Computed values

Formula	Symmetry	Functional	Remark	Energy of mixing ΔE<sub>mix</sub> (reference states: HfO<sub>2</sub> and ZrO<sub>2</sub>, both in space group Pca21) [meV/atom]
HfZr<sub>3</sub>O<sub>8</sub>	P1, #1	r2SCAN+D3(BJ)-ATM	doubtful: it includes the strain energy of another functional's geometry	0.097